MnFePd3Ni3 in Amm2, No. 38, +0.75% uniaxial strain along [010]
functional: GGA-PBE
average DOS within approximately ±0.2 eV of the Fermi level: 0.702 states/eV per atom
near-EF spin polarization: -49.82 %
maximum local spin moment: 3.683 Bohr magnetons
energy difference ΔE with respect to the unstrained lattice: 0.338 meV atom⁻¹
uniaxial stress σ (positive in tension): 1.053 GPa

ordered CdS0.6Se0.4 in R3m, No. 160
functional: GGA-PBEsol
cell volume per atom: 26 Å³ per atom